## silanol-terminated SiO2(101) in the α-cristobalite structure, αOH = 4.9 OH/nm² (single silanols only), reaction O-Hf(NEtMe)3* + AcOH → O-Hf(NEtMe)2(OAc)* + HNEtMe (co-reactant's ligand exchange; following O-H* + Hf(NEtMe)4 → O-Hf(NEtMe)3* + HNEtMe; the grafted Hf is bonded to one O and one OH of the surface), 1.63 nm² slab cell
HSE06-D3(BJ)//r2SCAN+rVV10 results
remark: r2SCAN+rVV10 missed its lab check on barriers; a higher saddle may lie on the way; other bonds change too; the saddle may be that of another motion
barrier for the back reaction of the adsorbed products: 1.45 eV

## Si(100)-(2×1), with one H on each dimer atom, etch step (*Ge)(*Si)(*SiH)SiF + HF(g) + H2O(g) → (*Si)(*SiH)SiF2 + *GeH + H2O(g) (HF breaking the Si-Ge back bond, with H2O as the proton's relay; Ge in place of one of the site's Si neighbours), 1.18 nm² cell
ωB97M-V//r2SCAN+rVV10 results
remark: r2SCAN+rVV10 missed its lab check on barriers; a higher saddle may lie on the way; the saddle covers only a later part of the step; the saddle covers only part of the step
ETS − E_products(ads): 1.50 eV

## otherwise H-covered Ge(110), reaction SiH3* + H* → SiH2* + H2(g) (elimination from an adsorbed fragment; the group's H leaves with the other site's H) at two bonded surface atoms (Ge-SiH3 and Ge-H), 1.36 nm² cell
HSE06-D3(BJ)//r2SCAN+rVV10 results
remark: not checked against measurements; other bonds change too
barrier for the back reaction of the adsorbed products: 0.62 eV

## a Si dangling bond (backed by two Si and one O) near the interface of SiO2 on Si0.75Ge0.25(001) strained to Si, 0.7 Å into the Si0.75Ge0.25 from interface 2, total charge 0, reaction: Si-H + H′2 → Si-H′ + HH′
HSE06 results
remark: one path at one site in one model; the products have a lower arrangement; this method missed its lab check
activation energy for the reverse reaction, Ea,r: 1.41 eV
total-energy change from initial to final state: 0.04 eV

## V_N near the Al2O3/Al0.25Ga0.75N(0001) interface, 4.0 Å into the Al0.25Ga0.75N from interface 1, the Ga face, (0001), of Al0.25Ga0.75N against Al2O3, total charge +2, reaction: H in the N vacancy → the vacancy + H on a nearby anion
r²SCAN results
remark: one path at one site in one model; the products have a lower arrangement; not checked against measurements
activation energy for the reverse reaction, Ea,r: 0.69 eV
total-energy change from initial to final state: 1.59 eV

## Ga DB backed by three N atoms near the interface of Si3N4 with the polar faces of Al0.25Ga0.75N, 0.6 Å into the Al0.25Ga0.75N from interface 1, the metal face, (0001), of Al0.25Ga0.75N against Si3N4, total charge 0, reaction: Ga-H + HF → Ga-F + H2
HSE06 results
remark: one path at one site in one model; the bonds that change differ from those named; a doubtful saddle; no saddle lies above both ends; not checked against measurements
activation energy for the reverse reaction, Ea,r: 2.45 eV

## regular O atom near the interface between a-Al2O3 and the bixbyite-structure In2O3(001) beneath it, 0.0 Å into the amorphous Al2O3 from interface 2, total charge +1, reaction: O-H → H on another O, sought towards the channel's middle
HSE06 results
remark: one path at one site in one model; the products have a lower arrangement; not checked against measurements
activation energy for the reverse reaction, Ea,r: 0.98 eV
total-energy change from initial to final state: -0.87 eV

## H/Si0.5Ge0.5(100)-(2×1) at a coverage of one H on each dimer atom, etch step (*Si)SiF3 + HF(g) + H2O(g) → *SiH + H2O(g) + SiF4(g) (HF breaking the last Si-Si back bond, with H2O as the proton's relay; once the site has reacted with 2 HF), starting coordination of the Si site: 3 F at 1.58, 1.59, 1.59 Å + 1 Si at 2.33 Å, scissile bond 2.33 Å, A_cell = 1.22 nm²
HSE06-D3(BJ)//r2SCAN+rVV10 with a ωB97M-V cluster correction results
remark: r2SCAN+rVV10 missed its lab check on barriers; a higher saddle may lie on the way; may include the relief of strain in an etched pit; one random arrangement of the alloy; the saddle covers only a later part of the step; the saddle covers only part of the step
transition-state energy relative to the adsorbed products: 2.98 eV

## SiO2 on Si(110), Si dangling bond (backed by three Si, a centre of the Pb family) near the interface, 0.9 Å into the Si from interface 1, total charge 0, reaction: Si• + NH3 → Si-NH2 + H
HSE06 results
remark: one path at one site in one model; the released atom ends up bonded, not free; an end point may not be fully relaxed; more than one step, with one saddle converged; not checked against measurements
activation energy for the reverse reaction, Ea,r: 0.62 eV

## stepped 4H-SiC(000-1) surface with bilayer steps, H-terminated except at the reaction site, reaction Br* + H* → HBr(g) (recombinative desorption) at an atom of a step's edge and the lower terrace's nearest (Si-Br and C-H), 2.62 nm² slab cell
RPBE//r2SCAN+rVV10 results
remark: r2SCAN+rVV10 missed its lab check on barriers; a spin crossing wasn't calculated; other bonds change too
barrier for the back reaction of the adsorbed products: 0.21 eV
overall energy barrier including desorption (largest rise from any state to a later one): 3.84 eV

## Ge dangling bond with mixed back-bonding (two Si, one Ge) near SiO2-covered relaxed Si0.25Ge0.75(001), 0.9 Å into the Si0.25Ge0.75 from interface 1, total charge +1, reaction: Ge-H + H on an anion → bare Ge + H2
r²SCAN results
remark: one path at one site in one model; the same calculation in HSE06 missed its lab check
activation energy for the reverse reaction, Ea,r: 0.51 eV

## an O vacancy near the interface of amorphous Y2O3 on amorphous SiO2, 0.7 Å into the amorphous Y2O3 from interface 1, total charge +1, reaction: H in the O vacancy → the vacancy + H on a nearby anion
HISS results
remark: one path at one site in one model; the products have a lower arrangement; not checked against measurements
activation energy for the reverse reaction, Ea,r: 0.90 eV
total-energy change from initial to final state: 2.05 eV

## alpha-Al2O3 (0001) after chlorination, with 5.1 singly coordinated Cl and 5.1 bridging OH per nm², etch step *AlCl + *O + HF(g) + H2O(g) → *AlCl-F + *O-H + H2O(g) (HF splitting its H-F bond over AlCl and O, with H2O as the proton's relay), periodic slab with a lateral area of 1.37 nm²
RPBE//r2SCAN+rVV10 results
remark: not checked against measurements; a barrierless path may exist; a higher saddle may lie on the way; the saddle covers only a later part of the step; the saddle covers only part of the step
transition-state energy relative to the adsorbed products: 0.54 eV

## Si DB with three C nearest neighbours near the interface of SiO2/4H-SiC, polar faces, 0.8 Å into the 4H-SiC from interface 1, the Si face, (0001), of 4H-SiC against SiO2, total charge 0, reaction: Si-H → bare Si + H in a nearby bond
RPBE results
remark: one path at one site in one model; the bonds that change differ from those named; a lower spin state wasn't relaxed; the same calculation in HSE06 missed its lab check
activation energy for the reverse reaction, Ea,r: 1.93 eV

## O-vacancy defect near the interface of an amorphous Al2O3 film on amorphous In3GaZn2O8, 1.3 Å into the amorphous Al2O3 from interface 1, total charge +2, reaction: H in the O vacancy + H on a nearby anion → the vacancy + H2
HISS results
remark: one path at one site in one model; an end point may not be fully relaxed; may include a change elsewhere in the stack; not checked against measurements
activation energy for the reverse reaction, Ea,r: 0.45 eV

## GaN(0001), with three Cl for every four top Ga atoms, etch step *GaCl2 + HF(g) → *GaCl2-F + H (on 1 N) (HF splitting its H-F bond), 1.05 nm² cell
rev-vdW-DF2//r2SCAN+rVV10 results
remark: not checked against measurements; a barrierless path may exist; a higher saddle may lie on the way; other bonds change too; the polar slab has an unscreened field; the product isn't quite the equation's; the saddle covers only a later part of the step; the saddle covers only part of the step
backward reaction barrier: 0.54 eV